{"compound": "InGaPAs", "space_group": "R3m", "method": "DFT (r2SCAN)", "theoretical min. direct gap [eV]": 0.313}
{"compound": "Mo6InAs", "space_group": "Pm-3", "system": "substitutional silicon on the indium site, 1 in 4", "method": "DFT (PBEsol)", "density of electronic states g(E) within roughly 0.4 eV on either side of the Fermi level [states/eV per atom]": 0.528}